DFT results

trigonal ZrW₂S₅Te in P3m1, trigonal by optB88-vdW -> calculated E_gap 0.00 eV
cubic Cu₄As₆N₁₂O in I4̄3m, cubic, at 12 GPa by MS1 -> calculated E_gap 0.00 eV
tetragonal V₃Se in I4̄2m, tetragonal by HSE -> calculated E_gap 0.00 eV
LaRhZn in P-62m by HSE -> calculated E_gap 0.00 eV
Ni3Sn4 in C2/m, +3% shear strain between [001] and [010] by r²SCAN -> calculated E_gap 0.00 eV; vs measured: unstrained Ni3Sn4 (C2/m): band gap = 0 eV (metallic, no gap)
tetragonal As₃S₃O₂ in I4/mmm, tetragonal by rev-vdW-DF2 (remark: doubtful: so small a gap may close between the k-points) -> calculated E_gap 0.05 eV
orthorhombic Cu₃Pt₆WMo₂ in Cmmm, orthorhombic, +1% biaxial strain in the (001) plane by HSE -> calculated E_gap 0.00 eV
tetragonal MgC₂ in P4₂/mnm, tetragonal, -0.8% biaxial strain in the (001) plane by DD-RSH-CAM -> calculated E_gap 4.74 eV
orthorhombic CuAgPdS₄ in Imma, orthorhombic, at 6 GPa by r²SCAN -> calculated E_gap 0.00 eV
rhombohedral Co₆Mo₇ in R3̄m, rhombohedral by HSE -> calculated E_gap 0.00 eV
monoclinic RuO₄ in C2/c, monoclinic, at 1.5 GPa by EV93 -> calculated E_gap 2.35 eV
monoclinic Zn₂Ni₄Sc₃ in C2/m, monoclinic by mBEEF -> calculated E_gap 0.00 eV
antiperovskite SnSr₃O in Pm3̄m, cubic, +3% shear strain between [110] and [001] by optB88-vdW -> calculated E_gap 0.00 eV
CdSn3Se2Te2 in R3m, on the lattice of CdPb3Se2Te2 by HSE -> calculated E_gap 0.63 eV
murdochite-type MnMg₆O₈, -0.5% uniaxial strain along [001] by PBE0-1/3 -> calculated E_gap 5.81 eV
tetragonal Sn₂CaSrO₆ in P4/mmm, tetragonal by GW (G0W0 from r2SCAN) -> calculated E_gap 3.71 eV
tetragonal RuLaGe₃ in I4mm, tetragonal by optB88-vdW -> calculated E_gap 0.00 eV
Pb6Cd4Se4TeS5 in Pm by HSE -> calculated E_gap 0.81 eV
rhombohedral CSi₅ in R32, rhombohedral, +1% biaxial strain in the (0001) plane by PBEsol0 -> calculated E_gap 1.45 eV
cubic Ir₃Fe in Pm3̄m, cubic by LDA -> calculated E_gap 0.00 eV
Hf3VO8 in R-3m by TASK -> calculated E_gap 0.00 eV
TaSi5CGe5 in P3m1 by MS0 -> calculated E_gap 0.00 eV
post-perovskite PtCaO₃, +1.5% shear strain between [100] and [010] by HSE12 -> calculated E_gap 3.56 eV
monoclinic Al₅GaP₄As₂ in Cm, monoclinic, -1% biaxial strain in the (001) plane by LDA -> calculated E_gap 1.41 eV
15R-SiC in R3m, +1.6% uniaxial strain along [1-100] by GGA-PBEsol -> calculated E_gap 1.72 eV; vs measured: unstrained SiC (15R, R3m): band gap = 2.9 eV (indirect)
RhSb3Se3S5 in Cm by r2SCAN-L -> calculated E_gap 0.00 eV
tetragonal SiO₂ in I4/m, tetragonal by HSE -> calculated E_gap 8.49 eV; vs measured: SiO2 (amorphous, fused silica): band gap = 9.0 eV (298 K)
tetragonal Al₂Ni₅Co in I4/mmm, tetragonal by PBEsol+DMFT -> calculated E_gap 0.00 eV
InSbSTe2 in Imm2 by OFR2 -> calculated E_gap 0.00 eV
orthorhombic Mg₄SSe₂Te in C222, orthorhombic, -1.6% uniaxial strain along [001] by TASK -> calculated E_gap 4.29 eV
orthorhombic Ni₃Pt₂CoFe₂ in Pmmm, orthorhombic, at 4 GPa by revTPSS -> calculated E_gap 0.00 eV
orthorhombic Sn₆TeSe in Pmm2, orthorhombic, -1.6% biaxial strain in the (010) plane by GGA-PBEsol -> calculated E_gap 0.00 eV